DFT results

Task: estimate the PBE0-D3(BJ) result for the gas-phase reaction AgCl(NCMe) → AgCl + MeCN (NCMe: acetonitrile) (remark: not checked against measurements).
Answer: BDE_298 115.6 kJ mol⁻¹ and ΔS(298 K, 1 bar) for the reaction 140 J/(mol K)

Q: What does PBE0-D3(BJ) give for the gas-phase reaction Ni(acac)2 → Ni(acac) + acac (acac: acetylacetonato) (remark: not checked against measurements; a ground state's spin is unsure)?
A: The BDE_298 is 360.3 kJ mol⁻¹ and the ΔS(298 K, 1 bar) for the reaction is 229 J/(mol K).

Task: estimate the PBE0-D3(BJ) result for the gas-phase reaction Mo(CO)5(CNMe) → Mo(CO)4(CNMe) + CO (CNMe: methyl isocyanide) (remark: this method missed its lab check).
Answer: BDE_298 169.9 kJ mol⁻¹ and ΔS(298 K, 1 bar) for the reaction 177 J/(mol K)

Task: estimate the CCSD(T)//PBE0-D3(BJ) result for the gas-phase reaction WOF4(NCMe) → WOF4 + MeCN (NCMe: acetonitrile).
Answer: BDE_298 77.2 kJ mol⁻¹

Q: What does ωB97M-V//PBE0-D3(BJ) give for the gas-phase reaction AlEt3(SMe2) → AlEt3 + Me2S (remark: this method missed its lab check)?
A: The BDE_298 is 73.8 kJ mol⁻¹, the Gibbs free energy of reaction at 298 K and 1 bar is 24 kJ mol⁻¹, the Gibbs free energy of reaction at 500 K and 1 bar is -10 kJ mol⁻¹ and the Gibbs free energy of reaction at 700 K and 1 bar is -43 kJ mol⁻¹.

Q: What does r2SCAN-D4//PBE0-D3(BJ) give for the gas-phase reaction TaMe5 → TaMe4 + Me?
A: The BDE_298 is 222.2 kJ mol⁻¹.

Task: estimate the r2SCAN-D4//PBE0-D3(BJ) result for the gas-phase reaction BeF2 → BeF + F (remark: not checked against measurements).
Answer: BDE_298 675.3 kJ mol⁻¹

Q: What does PBE0-D3(BJ) give for the gas-phase reaction Se(NMe2) → Se + NMe2 (remark: not checked against measurements)?
A: The BDE_298 is 245.2 kJ mol⁻¹ and the ΔS(298 K, 1 bar) for the reaction is 129 J/(mol K).

Task: estimate the ωB97M-V//PBE0-D3(BJ) result for the gas-phase reaction Rh(EtCp)(cod) → Rh(EtCp) + cod (cod: 1,5-cyclooctadiene) (remark: not checked against measurements; unsure, as CCSD(T) disagrees).
Answer: BDE_298 340.0 kJ mol⁻¹, Gibbs free energy of reaction at 298 K and 1 bar 270 kJ mol⁻¹, Gibbs free energy of reaction at 500 K and 1 bar 222 kJ mol⁻¹ and Gibbs free energy of reaction at 700 K and 1 bar 174 kJ mol⁻¹

Q: What does CCSD(T)//PBE0-D3(BJ) give for the gas-phase reaction HfF4(SMe2) → HfF4 + Me2S (remark: not checked against measurements)?
A: The BDE_298 is 72.3 kJ mol⁻¹.

Task: estimate the r2SCAN-D4//PBE0-D3(BJ) result for the gas-phase reaction AlMe2I → AlMeI + Me (remark: not checked against measurements).
Answer: BDE_298 313.0 kJ mol⁻¹

Q: What does ωB97M(2)//PBE0-D3(BJ) give for the gas-phase reaction W(CO)5(NMe3) → W(CO)4(NMe3) + CO (remark: this method missed its lab check)?
A: The BDE_298 is 172.1 kJ mol⁻¹.

Task: estimate the r2SCAN-D4//PBE0-D3(BJ) result for the gas-phase reaction La(OiPr)3 → La(OiPr)2 + OiPr (remark: not checked against measurements).
Answer: BDE_298 431.4 kJ mol⁻¹

Q: What does ωB97M(2)//PBE0-D3(BJ) give for the gas-phase reaction Ti(NMe2)4(thf) → Ti(NMe2)4 + THF (thf: tetrahydrofuran) (remark: not checked against measurements; a ligand is only loosely held)?
A: The BDE_298 is 20.0 kJ mol⁻¹.

Task: estimate the ωB97M(2)//PBE0-D3(BJ) result for the gas-phase reaction Sb(NHMe)3 → Sb(NHMe)2 + NHMe (remark: not checked against measurements).
Answer: BDE_298 264.9 kJ mol⁻¹

Q: What does ωB97M-V//PBE0-D3(BJ) give for the gas-phase reaction TaF4I → TaF4 + I?
A: The BDE_298 is 245.2 kJ mol⁻¹, the Gibbs free energy of reaction at 298 K and 1 bar is 206 kJ mol⁻¹, the Gibbs free energy of reaction at 500 K and 1 bar is 178 kJ mol⁻¹ and the Gibbs free energy of reaction at 700 K and 1 bar is 150 kJ mol⁻¹.